tetragonal Ga$_{2}$ZnGeN$_{4}$ in I$\bar{4}$2m, (110) slab by r²SCAN+rVV10 -> surface energy 2.22 J/m2
hexagonal Sr$_{3}$IrC$_{3}$N$_{3}$ in P6$_{3}$/m, (0001) slab by r2SCAN meta-GGA -> surface energy 0.69 J/m2
tetragonal InNaTe$_{2}$ in I4/mcm, (100) slab by r²SCAN+rVV10 -> surface energy 0.26 J/m2
tetragonal Al$_{4}$Sc$_{10}$O$_{3}$ in I4/mmm, (001) slab by r2SCAN meta-GGA -> surface energy 0.77 J/m2
monoclinic Ga$_{2}$Y$_{4}$O in P2$_{1}$/m, (010) slab by r2SCAN meta-GGA -> surface energy 1.15 J/m2
orthorhombic Si$_{2}$S in Cmcm, (010) slab by r²SCAN+rVV10 -> surface energy 0.14 J/m2
hexagonal Sr$_{3}$BO$_{3}$As in P6$_{3}$/mmc, (10$\bar{1}$2) slab by r²SCAN+rVV10 -> surface energy 1.01 J/m2
monoclinic RuNi$_{2}$Ca$_{4}$C$_{5}$ in C2, (100) slab, spin-paired calculation by r2SCAN meta-GGA -> surface energy 1.08 J/m2
tetragonal VZrO$_{4}$ in I4$_{1}$/a, (114) slab by r2SCAN meta-GGA -> surface energy 1.13 J/m2
monoclinic AuSbTe in C2/c, (110) slab by r²SCAN+rVV10 -> surface energy 0.40 J/m2
hexagonal Fe$_{3}$ZrGe$_{2}$ in P6$_{3}$/mmc, (10$\bar{1}$2) slab by r2SCAN meta-GGA -> surface energy 1.97 J/m2
orthorhombic ZnPtCe in Pnma, (210) slab by r2SCAN meta-GGA -> surface energy 1.00 J/m2
monoclinic Ag$_{2}$GeSeS$_{2}$ in Cc, (11$\bar{1}$) slab by r2SCAN meta-GGA (remark: perhaps lowered by a distortion) -> surface energy 0.29 J/m2
tetragonal LaCa$_{2}$KF$_{8}$ in I4/mmm, (111) slab by r2SCAN meta-GGA -> surface energy 0.51 J/m2
cubic ZnMg$_{2}$Sc in F$\bar{4}$3m, (311) slab by r2SCAN meta-GGA -> surface energy 1.09 J/m2
Bi4Si3O12 in I-43d, (110) surface by r2SCAN meta-GGA -> surface energy 0.85 J/m2